Calculated properties

aqueous oxidation of the Si-As bond of SiH2(OH)-AsH2 (a cluster model of arsenic-doped silicon) by H2SO5, 3 extra waters included explicitly, relative to the preassociated etchant at 1 M, multistep oxidation path by r2SCAN-D4/SMD//B3LYP-D4 (remark: this method missed its lab check; the change with temperature is unreliable; B3LYP-D4 and ωB97M-V disagree, so the saddle may be misplaced) -> log10(k_Eyring/s⁻¹) per bond at 80 °C with 1 mol/L pre-associated etchant 5.5, log10(k_Eyring/s⁻¹) per bond at 130 °C with 1 mol/L pre-associated etchant 5.3
the aqueous cleavage of the Sn-O bond of Sn(OH)3-OSn(OH)2CH3 (a cluster model of a tin-oxo resist) by H2O2 (keeping its O-O bond), 3 further explicit waters, etchant at 1 mol/L, a path on which the metal first binds the new group by LC-ωPBE-D3(BJ)/SMD//B3LYP-D4 (remark: this method missed its lab check; the metal has fewer neighbors than in many solids, so may react far more easily than its film; the metal may hold too few waters; ωB97M-V's barriers on metals are below measured ones; forms with a further bridge, which can be much lower, were left out) -> lg(k/s⁻¹) per bond from Eyring theory at 25 °C and c(etchant) = 1 mol/L 4.5
the aqueous cleavage of the Si-Sn bond of SiH2(OH)-SnH3 (a cluster model of SiGeSn) by F⁻, 3 further explicit waters, etchant at 1 mol/L, associative path by PBE0-D3(BJ)/SMD//B3LYP-D4 (remark: this method missed its lab check; the change with temperature is unreliable; rough, as its top isn't a saddle) -> lg(k/s⁻¹) per bond from Eyring theory at 80 °C and c(etchant) = 1 mol/L 5.4
aqueous cleavage of the Ge-Si bond of Ge(OH)-Si at a corner of a ten-atom cage cut from silicon and capped with H, as on a (111) face, with Si elsewhere (a cluster model of SiGe) by HF, 3 additional explicit water molecules, 1 M etchant, direct pathway without adduct formation by LC-ωPBE-D3(BJ)/SMD//B3LYP-D4 (remark: this method missed its lab check; the change with temperature is unreliable; ωB97M-V's barriers for Ge and SiGe are far above those from measured etch rates) -> lg(k/s⁻¹) per bond from Eyring theory at 80 °C and c(etchant) = 1 mol/L -14.0
aqueous reaction Si(NH2)3-NH2 + F⁻ (Si–N cleavage, SiN_x cluster model), associative pathway, 6 additional explicit waters, etchant concentration 1 mol/L by PBE0-D3(BJ)/SMD//B3LYP-D4 (remark: this method missed its lab check; the change with temperature is unreliable; ωB97M-V's Si-N barriers are far below those from measured etch rates) -> lg(k/s⁻¹) per bond from Eyring theory at 80 °C and c(etchant) = 1 mol/L 5.0
aqueous cleavage of the Si-H bond of Si-H on the dimer of a nine-atom cage cut from Si(100) and capped with H (a cluster model of silicon) by F⁻, associative pathway, 3 additional explicit waters, etchant concentration 1 mol/L by PBE0-D3(BJ)/SMD//B3LYP-D4 (remark: this method missed its lab check; the change with temperature is unreliable) -> lg(k/s⁻¹) per bond from Eyring theory at 80 °C and c(etchant) = 1 mol/L -8.0
reaction of HF and H3O⁺ with GeH2(OH)-GeH3 in water breaking the Ge-Ge bond (cluster model of Ge), adduct-free direct pathway, 1 M etchant as a preformed complex, 3 added explicit waters by ωB97M-V/C-PCM//B3LYP-D4 (remark: this method missed its lab check; the change with temperature is unreliable; ωB97M-V's barriers for Ge and SiGe are far above those from measured etch rates) -> log10(k_Eyring/s⁻¹) per bond at 80 °C with 1 mol/L pre-associated etchant -14.9
aqueous CH3C(O)OOH oxidation of Si-C in Si(OH)F2-CH3, a cluster model for low-k organosilicate glass, 1 M etchant, +3 explicit H2O, multi-step oxidation by LC-ωPBE-D3(BJ)/SMD//B3LYP-D4 (remark: this method missed its lab check; the change with temperature is unreliable) -> lg(k/s⁻¹) per bond from Eyring theory at 80 °C and c(etchant) = 1 mol/L -11.8
scission of the silicon–oxygen bond of Si(OH)3-OB(OH)2, a cluster model of borosilicate glass, by HF2⁻ accompanied by NH4⁺ in water, reactants plus 3 explicit H2O, preformed etchant complex conc. 1 M, associative mechanism by r2SCAN-D4/SMD//B3LYP-D4 (remark: this method missed its lab check; the change with temperature is unreliable) -> log10(k_Eyring/s⁻¹) per bond at 80 °C with 1 mol/L pre-associated etchant 6.0
aqueous cleavage of the Si-O bond of Si(OH)3-OGe(OH)3 (a cluster model of SiGe's oxide) by two HF, reactants plus 3 explicit H2O, preformed etchant complex conc. 1 M, associative mechanism by PBE0-D3(BJ)/SMD//B3LYP-D4 (remark: this method missed its lab check; the change with temperature is unreliable; a lower path may exist) -> log10(k_Eyring/s⁻¹) per bond at 80 °C with 1 mol/L pre-associated etchant 3.3
the aqueous oxidation of the Si-Ge bond of Si(GeH3)2(OH)-GeH3 (a cluster model of SiGe) by peracetic acid with HF, 3 further explicit waters, etchant at 1 mol/L, its parts already together, multistep oxidation by r2SCAN-D4/SMD//B3LYP-D4 (remark: this method missed its lab check; the change with temperature is unreliable; ωB97M-V's barriers for Ge and SiGe are far above those from measured etch rates) -> log10(k_Eyring/s⁻¹) per bond at 80 °C with 1 mol/L pre-associated etchant 1.5
H2O2/HF(aq) oxidation of Si(OH)3-H (Si-H bond), 3 extra waters included explicitly, relative to the preassociated etchant at 1 M, multistep oxidation path by DLPNO-CCSD(T)/CBS//B3LYP-D4 plus ωB97M-V/SMD solvation (remark: this method missed its lab check; the change with temperature is unreliable) -> log10(k_Eyring/s⁻¹) per bond at 80 °C with 1 mol/L pre-associated etchant -6.1
the aqueous cleavage of the Si-Si bond of SiF3-SiH3 (a cluster model of silicon) by acid hydrolysis with H3O⁺, 3 further explicit waters, etchant at 1 mol/L, associative path by ωB97M-V/C-PCM//B3LYP-D4 (remark: this method missed its lab check; the change with temperature is unreliable; probably too high, as the hydronium must stay beside the bond) -> lg(k/s⁻¹) per bond from Eyring theory at 80 °C and c(etchant) = 1 mol/L -18.9, lg(k/s⁻¹) per bond from Eyring theory at 160 °C and c(etchant) = 1 mol/L -14.9
aqueous-phase oxidation of the Si-Si bond of SiH3-SiH3 (Si cluster model) by Cl2, extra explicit H2O: 3, etchant: 1 mol/L, mechanism: one-step oxidation by LC-ωPBE-D3(BJ)/SMD//B3LYP-D4 (remark: this method missed its lab check; the change with temperature is unreliable) -> lg(k/s⁻¹) per bond from Eyring theory at 80 °C and c(etchant) = 1 mol/L -4.6
Sn–N bond scission in Sn(OH)3-NHSn(OH)3 (oxidized Sn nitride surface cluster) by aqueous H2O2 with retention of the O–O bond, with 3 extra explicit water molecules and 1 M etchant, route where the new group first attaches to the metal by LC-ωPBE-D3(BJ)/SMD//B3LYP-D4 (remark: this method missed its lab check; the change with temperature is unreliable; the metal has fewer neighbors than in many solids, so may react far more easily than its film; the metal may hold too few waters; ωB97M-V's barriers on metals are below measured ones; forms with a further bridge, which can be much lower, were left out) -> lg(k/s⁻¹) per bond from Eyring theory at 80 °C and c(etchant) = 1 mol/L 3.6
breaking of the silicon-silicon bond in SiH(SiH3)(OH)-SiH3 (a molecular model of silicon) by the NH2O⁻ ion in water, associative pathway, 3 additional explicit waters, etchant concentration 1 mol/L by r2SCAN-D4/SMD//B3LYP-D4 (remark: this method missed its lab check; the change with temperature is unreliable) -> lg(k/s⁻¹) per bond from Eyring theory at 80 °C and c(etchant) = 1 mol/L 6.2
rupture of the Si–N bond between SiF2 and NH in ring SiF2NH(SiH2NH) (cluster model of silicon nitride) by H2O in water, pure water, 3 explicit water molecules added, via the associative pathway by PBE0-D3(BJ)/SMD//B3LYP-D4 (remark: this method missed its lab check; the change with temperature is unreliable; ωB97M-V's Si-N barriers are far below those from measured etch rates) -> common logarithm of the transition-state theory (TST) rate per bond per second in pure water at 80 °C 7.4, common logarithm of the transition-state theory (TST) rate per bond per second in pure water at 160 °C 7.1
Si–C cleavage reaction Si(OH)F2–CH3 + F⁻ + NH4⁺ in water (cluster model of low-k OSG), reactants plus 3 explicit H2O, preformed etchant complex conc. 1 M, associative mechanism by DLPNO-CCSD(T)/CBS//B3LYP-D4 plus ωB97M-V/SMD solvation (remark: this method missed its lab check; the change with temperature is unreliable) -> log10(k_Eyring/s⁻¹) per bond at 80 °C with 1 mol/L pre-associated etchant -12.5
the aqueous cleavage of the In-As bond of In(OH)2(H2O)-AsH2 (a cluster model of InAs) by acid hydrolysis with H3O⁺, 1 further explicit water, etchant at 1 mol/L, hydrolysis by r2SCAN-D4/SMD//B3LYP-D4 (remark: this method missed its lab check; the change with temperature is unreliable; the metal has fewer neighbors than in many solids, so may react far more easily than its film; the metal may hold too few waters; with so few waters the barrier may be far off; ωB97M-V's barriers on metals are below measured ones) -> lg(k/s⁻¹) per bond from Eyring theory at 80 °C and c(etchant) = 1 mol/L -2.4, lg(k/s⁻¹) per bond from Eyring theory at 160 °C and c(etchant) = 1 mol/L -0.2
aqueous SiH3-GeH3 + HF + H3O⁺ reaction (Si–Ge cleavage, SiGe cluster model), adduct-free direct pathway, 1 M etchant as a preformed complex, 3 added explicit waters by PBE0-D3(BJ)/SMD//B3LYP-D4 (remark: this method missed its lab check; the change with temperature is unreliable; ωB97M-V's barriers for Ge and SiGe are far above those from measured etch rates) -> log10(k_Eyring/s⁻¹) per bond at 80 °C with 1 mol/L pre-associated etchant -6.4
reaction GeH3-OH + F⁻ (Ge–O cleavage, aq), associative pathway, 3 additional explicit waters, etchant concentration 1 mol/L by LC-ωPBE-D3(BJ)/SMD//B3LYP-D4 (remark: this method missed its lab check; the change with temperature is unreliable; rough, as its top isn't a saddle) -> lg(k/s⁻¹) per bond from Eyring theory at 80 °C and c(etchant) = 1 mol/L -2.0
HF-mediated splitting of the Hf–O bond in the Hf(OH)3-OSi(OH)3 cluster model of hafnium silicate in aqueous media, with 3 extra explicit water molecules and 1 M etchant, route where the new group first attaches to the metal by LC-ωPBE-D3(BJ)/SMD//B3LYP-D4 (remark: this method missed its lab check; the metal has fewer neighbors than in many solids, so may react far more easily than its film; the metal may hold too few waters; ωB97M-V's barriers on metals are below measured ones; forms with a further bridge, which can be much lower, were left out) -> lg(k/s⁻¹) per bond from Eyring theory at 25 °C and c(etchant) = 1 mol/L 2.6
the aqueous cleavage of the In-P bond of In(OH)2(H2O)-PH2 (a cluster model of InP) by HF, no further explicit waters, etchant at 1 mol/L, a path on which the metal first binds the new group by PBE0-D3(BJ)/SMD//B3LYP-D4 (remark: this method missed its lab check; the change with temperature is unreliable; the metal has fewer neighbors than in many solids, so may react far more easily than its film; the metal may hold too few waters; ωB97M-V's barriers on metals are below measured ones) -> lg(k/s⁻¹) per bond from Eyring theory at 80 °C and c(etchant) = 1 mol/L -1.0
the aqueous cleavage of the Si-O bond of Si(OH)2F-OSi(OH)3 (a cluster model of SiO2) by HF2⁻, no further explicit waters, etchant at 1 mol/L, associative path by LC-ωPBE-D3(BJ)/SMD//B3LYP-D4 (remark: this method missed its lab check; the change with temperature is unreliable; with so few waters the barrier may be far off) -> lg(k/s⁻¹) per bond from Eyring theory at 80 °C and c(etchant) = 1 mol/L 6.9
reaction of Si(NHSiH3)(OH)2-NHSiH3 (Si3N4 cluster model) with two HF in water to break the Si–N bond, reactants plus 3 explicit H2O, preformed etchant complex conc. 1 M, associative mechanism by PBE0-D3(BJ)/SMD//B3LYP-D4 (remark: this method missed its lab check; the change with temperature is unreliable; ωB97M-V's Si-N barriers are far below those from measured etch rates) -> log10(k_Eyring/s⁻¹) per bond at 80 °C with 1 mol/L pre-associated etchant 4.0
aqueous cleavage of the Si-C bond of Si(OH)2-CH2 in the ring Si(OH)2CH2(SiH2CH2) (a cluster model of SiC or SiCO) by F⁻, associative pathway, 3 additional explicit waters, etchant concentration 1 mol/L by r2SCAN-D4/SMD//B3LYP-D4 (remark: this method missed its lab check; the change with temperature is unreliable) -> lg(k/s⁻¹) per bond from Eyring theory at 80 °C and c(etchant) = 1 mol/L 1.8
acidic In–As hydrolysis (cluster: InCl2(H2O)-AsH2, model for: InAs, etchant: aq. H3O⁺), hydrolytic pathway, 1 M etchant, 3 added explicit waters by ωB97M-V/SMD//B3LYP-D4 (remark: this method missed its lab check; the change with temperature is unreliable; the metal has fewer neighbors than in many solids, so may react far more easily than its film; the metal may hold too few waters; ωB97M-V's barriers on metals are below measured ones) -> lg(k/s⁻¹) per bond from Eyring theory at 80 °C and c(etchant) = 1 mol/L 0.6, lg(k/s⁻¹) per bond from Eyring theory at 160 °C and c(etchant) = 1 mol/L 1.1
the aqueous cleavage of the Sn-O bond of Sn(OH)3-OSn(OH)3 (a cluster model of SnO2) by F⁻, 4 further explicit waters, etchant at 1 mol/L, a path on which the metal first binds the new group by LC-ωPBE-D3(BJ)/SMD//B3LYP-D4 (remark: this method missed its lab check; the metal has fewer neighbors than in many solids, so may react far more easily than its film; the metal may hold too few waters; ωB97M-V's barriers on metals are below measured ones; forms with a further bridge, which can be much lower, were left out) -> lg(k/s⁻¹) per bond from Eyring theory at 25 °C and c(etchant) = 1 mol/L 3.1
HO2⁻ oxidation of the germanium–hydrogen bond of Ge(GeH3)2(OH)-H, a cluster representing germanium, in aqueous medium, extra explicit H2O: 3, etchant: 1 mol/L, mechanism: one-step oxidation by ωB97M-V/SMD//B3LYP-D4 (remark: this method missed its lab check; the change with temperature is unreliable; probably too high, as this functional overestimates saddles with a long O-O bond; ωB97M-V's barriers for Ge and SiGe are far above those from measured etch rates) -> lg(k/s⁻¹) per bond from Eyring theory at 80 °C and c(etchant) = 1 mol/L -5.8
aqueous cleavage of the Si-O bond of Si(OH)2F-OH by F⁻ with NH4⁺, reactants plus 3 explicit H2O, preformed etchant complex conc. 1 M, associative mechanism by DLPNO-CCSD(T)/CBS//B3LYP-D4 plus ωB97M-V/SMD solvation (remark: this method missed its lab check; the change with temperature is unreliable) -> log10(k_Eyring/s⁻¹) per bond at 80 °C with 1 mol/L pre-associated etchant 4.0
the aqueous cleavage of the Si-Si bond of SiH2(SiH3)-SiH3 (a cluster model of silicon) by F⁻, no further explicit waters, etchant at 1 mol/L, associative path by ωB97M-V/C-PCM//B3LYP-D4 (remark: this method missed its lab check; the change with temperature is unreliable; rough, as its top isn't a saddle; with so few waters the barrier may be far off) -> lg(k/s⁻¹) per bond from Eyring theory at 80 °C and c(etchant) = 1 mol/L 5.1
the aqueous cleavage of the Si-B bond of Si(OH)3-BH3⁻ (a cluster model of boron-doped silicon) by F⁻, 3 further explicit waters, etchant at 1 mol/L, dissociative path by LC-ωPBE-D3(BJ)/SMD//B3LYP-D4 (remark: this method missed its lab check; the change with temperature is unreliable; continuum solvation is poor at so high a charge) -> lg(k/s⁻¹) per bond from Eyring theory at 80 °C and c(etchant) = 1 mol/L -11.7